First-principles data

We ran transition-state theory on r2SCAN+rVV10 on (cyclopentadienyl)tris(dimethylamido)hafnium adsorbed on a full inhibitor layer of butyltrihydroxysilane (bound by Si(nBu)(OH)3 + H* → SiC4H11O2* + H2O; 2.8 per nm²), less one molecule per cell, on amorphous SiO2 with 4.1 OH per nm² (1.45 nm² cell, gas at 10 Pa) (remark: not checked against measurements; a better pose may have been missed; one patch of a glass that a learned potential made; the slab has a lower form; with estimated vibrations) and found that its log10(equilibrium coverage) of the molecularly adsorbed species at 250 °C, as a fraction of sites and with reactions neglected is -8.2.
We ran transition-state theory on optB88-vdW//r2SCAN+rVV10 on tricarbonyl(trimethylenemethane)ruthenium adsorbed on a full inhibitor layer of acetic acid (bound by AcOH → C2H3O2* + ½ H2; 7.4 per nm²) on clean W(110) (in-plane cell area 1.48 nm², pressure of the gas 10 Pa) (remark: not checked against measurements; with estimated vibrations) and found that its log10(equilibrium coverage) of the molecularly adsorbed species at 250 °C, as a fraction of sites and with reactions neglected is -9.9.
When tricarbonyl(cycloheptatriene)molybdenum adsorbed on a full inhibitor layer of butylphosphonic acid (bound by BuPO3H2 → PC4H10O3* + ½ H2; 5.9 per nm²) on bare Mo(110) (1.54 nm² cell, gas at 10 Pa) is calculated with transition-state theory on r2SCAN+rVV10 (remark: not checked against measurements; with estimated vibrations), the log10(equilibrium coverage) of the molecularly adsorbed species at 250 °C, as a fraction of sites and with reactions neglected is -10.1.
We ran transition-state theory on r2SCAN+rVV10 on (benzene)(1,3-cyclohexadiene)ruthenium adsorbed on a full inhibitor layer of acetylacetone (enol) (bound by Hacac + NH2* → C5H7O2* + NH3; 3.4 per nm²), less one molecule per cell, on amorphous Si3N4 with 4.3 NH2 and 4.3 NH per nm² (1.16 nm² cell, gas at 10 Pa) (remark: not checked against measurements; one patch of a glass that a learned potential made; the slab has a lower form; with estimated vibrations) and found that its log10(equilibrium coverage) of the molecularly adsorbed species at 250 °C, as a fraction of sites and with reactions neglected is -8.2.
We ran transition-state theory on r2SCAN+rVV10 on tetrakis(dimethylamido)hafnium adsorbed on a full inhibitor layer of trimethylamine (bound by NMe3 → C3H8N* + ½ H2; 3.2 per nm²) on clean Ru(0001) (in-plane cell area 1.57 nm², pressure of the gas 10 Pa) (remark: not checked against measurements; with estimated vibrations) and found that its log10(equilibrium coverage) of the molecularly adsorbed species at 250 °C, as a fraction of sites and with reactions neglected is -8.2.
We ran transition-state theory on optB88-vdW//r2SCAN+rVV10 on isopropoxodimethylaluminium adsorbed on a full inhibitor layer of aniline (bound by aniline + OH* → C6H6N* + H2O; 4.5 per nm²) on a-Al2O3 with a surface OH coverage of 7.2 per nm² (in-plane cell area 1.11 nm², pressure of the gas 10 Pa) (remark: not checked against measurements; one patch of a glass that a learned potential made; the slab has a lower form; with estimated vibrations) and found that its log10(equilibrium coverage) of the molecularly adsorbed species at 250 °C, as a fraction of sites and with reactions neglected is -7.7.
We ran transition-state theory on r2SCAN+rVV10 on HfCl4 adsorbed on a full inhibitor layer of ethanol (bound by EtOH + OH* → C2H5O* + H2O; 5.9 per nm²), less one molecule per cell, on a-HfO2 with a surface OH coverage of 6.7 per nm² (in-plane cell area 1.19 nm², pressure of the gas 10 Pa) (remark: not checked against measurements; it binds more strongly between the inhibitors; one patch of a glass that a learned potential made; rates may be too high at low temperature; with estimated vibrations) and found that its log10(equilibrium coverage) of the molecularly adsorbed species at 250 °C, as a fraction of sites and with reactions neglected is -7.9.